Computed values

* Zr6Sn2O (space group P4/mnc): r2SCAN per-atom electron population of the occupied Zr(4d) states 3.1, zirconium 4d band centre (filled states only, Fermi level at zero) -1.63 eV, per-atom electron population of the occupied Sn(5s) states 1.3, tin 5s band centre (filled states only, Fermi level at zero) -8.20 eV, per-atom electron population of the occupied Sn(5p) states 3.0, tin 5p band centre (filled states only, Fermi level at zero) -3.03 eV
* monoclinic LaPtH5 (space group C2/c, No. 15): r2SCAN per-atom electron population of the occupied La(5d) states 1.8, lanthanum 5d band centre (filled states only, Fermi level at zero) -4.32 eV, per-atom electron population of the occupied La(4f) states 0.2, lanthanum 4f band centre (filled states only, Fermi level at zero) -3.17 eV, per-atom electron population of the occupied Pt(5d) states 8.8, platinum 5d band centre (filled states only, Fermi level at zero) -5.16 eV
* tetragonal ScZr2Ga9 (space group P4/mmm, No. 123): r2SCAN per-atom electron population of the occupied Ga(4p) states 2.0, gallium 4p band centre (filled states only, Fermi level at zero) -4.15 eV
* Nb2RuPd (space group P4/mmm): r2SCAN per-atom electron population of the occupied Nb(4d) states 4.1, niobium 4d band centre (filled states only, Fermi level at zero) -2.46 eV, per-atom electron population of the occupied Ru(4d) states 7.2, ruthenium 4d band centre (filled states only, Fermi level at zero) -2.82 eV, per-atom electron population of the occupied Pd(4d) states 9.2, palladium 4d band centre (filled states only, Fermi level at zero) -3.65 eV
* trigonal Ti4Fe3Co2 (space group P-3m1, No. 164): r2SCAN per-atom electron population of the occupied Ti(3d) states 2.9, titanium 3d band centre (filled states only, Fermi level at zero) -2.25 eV, per-atom electron population of the occupied Fe(3d) states 6.8, iron 3d band centre (filled states only, Fermi level at zero) -2.40 eV, per-atom electron population of the occupied Co(3d) states 7.8, cobalt 3d band centre (filled states only, Fermi level at zero) -2.70 eV
* monoclinic C12H13N3O4 (space group Cc, No. 9): r2SCAN+rVV10 per-atom electron population of the occupied C(2p) states 2.8, mean energy of the filled carbon 2p states measured from the valence band edge -5.12 eV, per-atom electron population of the occupied H(1s) states 0.6, mean energy of the filled hydrogen 1s states measured from the valence band edge -6.36 eV, per-atom electron population of the occupied O(2p) states 4.5, mean energy of the filled oxygen 2p states measured from the valence band edge -4.12 eV
* chalcopyrite zinc tin phosphide: r2SCAN per-atom electron population of the occupied Zn(3d) states 10, mean energy of the filled zinc 3d states measured from the valence band edge -6.85 eV, per-atom electron population of the occupied Sn(5s) states 1.3, mean energy of the filled tin 5s states measured from the valence band edge -8.38 eV, per-atom electron population of the occupied Sn(5p) states 2.2, per-atom electron population of the occupied P(3p) states 4.1
* hexagonal Ti5CuGa3 (space group P63/mcm, No. 193): r2SCAN per-atom electron population of the occupied Ti(3d) states 2.9, titanium 3d band centre (filled states only, Fermi level at zero) -1.34 eV, per-atom electron population of the occupied Cu(3d) states 9.7, copper 3d band centre (filled states only, Fermi level at zero) -2.99 eV, per-atom electron population of the occupied Ga(4s) states 1.2, gallium 4s band centre (filled states only, Fermi level at zero) -6.63 eV
* Fe3TeO8 (space group P2): r2SCAN+U per-atom electron population of the occupied Fe(3d) states 5.6, mean energy of the filled iron 3d states measured from the valence band edge -5.65 eV, per-atom electron population of the occupied Te(5s) states 0.7, mean energy of the filled tellurium 5s states measured from the valence band edge -10.11 eV, per-atom electron population of the occupied Te(5p) states 1.2, mean energy of the filled tellurium 5p states measured from the valence band edge -5.91 eV
* monoclinic HS2IO8 (space group P21/c, No. 14): r2SCAN+rVV10 per-atom electron population of the occupied O(2p) states 4.7, mean energy of the filled oxygen 2p states measured from the valence band edge -3.30 eV
* hexagonal Hf2BiAs (space group P63/mmc, No. 194): r2SCAN per-atom electron population of the occupied As(4s) states 1.4, arsenic 4s band centre (filled states only, Fermi level at zero) -12.38 eV, per-atom electron population of the occupied As(4p) states 3.7, arsenic 4p band centre (filled states only, Fermi level at zero) -4.49 eV
* monoclinic Cs3CeY2Te6 (space group C2/m, No. 12): r2SCAN+rVV10 per-atom electron population of the occupied Cs(5p) states 6.0, mean energy of the filled cesium 5p states measured from the valence band edge -9.26 eV, per-atom electron population of the occupied Ce(5d) states 1.8, per-atom electron population of the occupied Ce(4f) states 1.2, mean energy of the filled cerium 4f states measured from the valence band edge -0.14 eV, per-atom electron population of the occupied Y(4d) states 1.8
* rhombohedral Cs2TlGa3F12 (space group R-3m, No. 166): r2SCAN per-atom electron population of the occupied Cs(5p) states 5.9, mean energy of the filled cesium 5p states measured from the valence band edge -5.81 eV, per-atom electron population of the occupied Tl(6s) states 1.9, mean energy of the filled thallium 6s states measured from the valence band edge -1.48 eV, per-atom electron population of the occupied Tl(6p) states 0.4, mean energy of the filled thallium 6p states measured from the valence band edge -3.16 eV
* tetragonal Cs2Hg2SnI4 (space group I4/mmm, No. 139): r2SCAN+rVV10 per-atom electron population of the occupied Cs(5p) states 6.0, cesium 5p band centre (filled states only, Fermi level at zero) -8.86 eV, per-atom electron population of the occupied Hg(5d) states 10, mercury 5d band centre (filled states only, Fermi level at zero) -6.56 eV, per-atom electron population of the occupied Sn(5s) states 1.9, tin 5s band centre (filled states only, Fermi level at zero) -6.41 eV
* Cu3TaTe4 (space group P-43m): r2SCAN+rVV10 per-atom electron population of the occupied Te(5p) states 4.4, mean energy of the filled tellurium 5p states measured from the valence band edge -3.01 eV
* tetragonal CaPt2AlSn (space group P4/nmm, No. 129): r2SCAN per-atom electron population of the occupied Sn(5p) states 3.0, tin 5p band centre (filled states only, Fermi level at zero) -3.61 eV
* tetragonal LaNiAsN (space group P4/nmm, No. 129): r2SCAN per-atom electron population of the occupied La(5d) states 1.7, lanthanum 5d band centre (filled states only, Fermi level at zero) -3.39 eV, per-atom electron population of the occupied La(4f) states 0.2, lanthanum 4f band centre (filled states only, Fermi level at zero) -2.42 eV, per-atom electron population of the occupied Ni(3d) states 8.9, nickel 3d band centre (filled states only, Fermi level at zero) -2.24 eV
* monoclinic RbPb2P5O15 (space group Pc, No. 7): r2SCAN per-atom electron population of the occupied Rb(4p) states 6.0, mean energy of the filled rubidium 4p states measured from the valence band edge -8.14 eV, per-atom electron population of the occupied Pb(6s) states 1.9, mean energy of the filled lead 6s states measured from the valence band edge -4.74 eV, per-atom electron population of the occupied Pb(6p) states 0.8, mean energy of the filled lead 6p states measured from the valence band edge -3.73 eV
* triclinic Mn5Sn(PO4)6 (space group P1, No. 1): r2SCAN+U per-atom electron population of the occupied P(3p) states 1.0, mean energy of the filled phosphorus 3p states measured from the valence band edge -6.22 eV, per-atom electron population of the occupied O(2p) states 5.1, mean energy of the filled oxygen 2p states measured from the valence band edge -4.04 eV
* monoclinic C12H19BiN2O4S (space group Pc, No. 7): r2SCAN+rVV10 per-atom electron population of the occupied S(3p) states 1.2, mean energy of the filled sulfur 3p states measured from the valence band edge -6.02 eV
* cubic Cs2RbTlF6 (space group Fm-3m, No. 225): r2SCAN per-atom electron population of the occupied Cs(5p) states 5.9, mean energy of the filled cesium 5p states measured from the valence band edge -5.27 eV, per-atom electron population of the occupied Rb(4p) states 5.9, mean energy of the filled rubidium 4p states measured from the valence band edge -6.88 eV, per-atom electron population of the occupied Tl(6s) states 0.6, mean energy of the filled thallium 6s states measured from the valence band edge -4.17 eV
* tetragonal Tb5Ir4Ge10 (space group P4/mbm, No. 127): r2SCAN per-atom electron population of the occupied Tb(5d) states 2.2, terbium 5d band centre (filled states only, Fermi level at zero) -2.95 eV, per-atom electron population of the occupied Ir(5d) states 8.1, iridium 5d band centre (filled states only, Fermi level at zero) -3.25 eV, per-atom electron population of the occupied Ge(4s) states 1.4, germanium 4s band centre (filled states only, Fermi level at zero) -8.98 eV
* A15 Mo3Al: r2SCAN per-atom electron population of the occupied Mo(4d) states 5.3, molybdenum 4d band centre (filled states only, Fermi level at zero) -2.70 eV, per-atom electron population of the occupied Al(3p) states 2.2, aluminum 3p band centre (filled states only, Fermi level at zero) -3.27 eV
* tetragonal SrRhIrGe2 (space group P4/nmm, No. 129): r2SCAN per-atom electron population of the occupied Ge(4p) states 2.9, germanium 4p band centre (filled states only, Fermi level at zero) -3.69 eV